Compound; Space group; Case; Method; Remark; Result
A-lanthanum oxide; -; (Sr_La–Si_La) defect complex, net charge -2 e; r²SCAN; -; "Bader partial charge q on one oxygen atom lying 1.2 Å from the defect center -1.56 e; Bader partial charge q on one oxygen atom lying 2.5 Å from the defect center -1.42 e; Bader partial charge q on one lanthanum atom lying 2.9 Å from the defect center 2.06 e; Bader charge of one O atom 3.0 Å from the defect center (lower value of the 2 types at that distance) -1.56 e; partial charge q from Bader analysis of one O atom 3.0 Å away from the defect center, the higher in signed value of 2 types there -1.46 e; Bader partial charge q on one lanthanum atom lying 3.1 Å from the defect center 2.08 e"
aminated monoclinic HfO2(001), with 3.8 bridging NH2 and 3.8 bridging OH per nm²; -; "O atom (in C7H5CoO2; bonded to C, and to 2 Hf of the surface) of reacted CoCp(CO)2 (turned into C7H7CoNO2 (with NH2 from the slab, on Hf)), coverage 0.95 per nm²"; PBEsol ΔSCF on r²SCAN+rVV10 geometries; "its lab check passed, but had no case like this; the surface is metastable, as it has a lower form; other products may be lower; less sure, as electrons probably drifted into a level that the hole pulls down"; "BE(O 1s) relative to E_vac of the surface prior to adsorption (single-line experimental calibration) 536.41 eV; ΔEB(O 1s) relative to the substrate line 1.60 eV"
Mo (molybdenum); Im-3m; I diffusing interstitially, HI and H2 partial pressures of 1 bar each, dilute-solution approximation, compound formation neglected; r²SCAN + harmonic transition-state theory; "not checked against measurements; the small cell strains the interstitial, raising its energy; the small cell strains the saddle, raising its energy"; "log10 permeability in atoms/(m·s) at 100 °C -141.7; log10 permeability in atoms/(m·s) at 400 °C -71.4; log10 permeability in atoms/(m·s) at 800 °C -38.7"
amorphous In-Ga-Zn-O (In:Ga:Zn = 2:1:2); -; "In atom (with a share of the trapped electrons; neighbours O at 2.10, 2.24, 2.28 and 2.46 Å; nearest metal Ga at 2.62 Å; 2.2 Å from the defect) at an O vacancy holding one H (charge -1; as H on metal; the missing O was bonded to 3 In and 1 Ga; nearest metals Ga at 1.8 Å, In at 2.2 Å, In at 2.4 Å, In at 2.5 Å and Ga at 3.4 Å)"; LAK ΔSCF on r²SCAN geometries; "not checked against measurements; a learned potential made the glass; it may ionize in a larger cell; metals trap two of the electrons, and in HSE06 such forms are almost never as stable as charge +1; without the cell's charged background, about 0.2 eV higher per unit of positive charge"; XPS chemical shift ΔEb of the In 3d level relative to its mean in the defect-free film -0.42 eV